{"compound": "AlAs", "space_group": "F-43m", "system": "in tension along [210], other stresses relaxed", "method": "r2SCAN", "ΔV/V0 at 30% tensile strain [%]": 6.5}
{"compound": "trigonal Ta2N", "space_group": "P-31m", "system": "iron diffusion by exchange with a vacancy, on Ta's site, paired with a vacancy of Ta", "method": "PBEsol on r2SCAN geometries", "remark": "not checked against measurements", "binding energy of the solute–vacancy pair (positive values mean binding) [eV]": 0.36}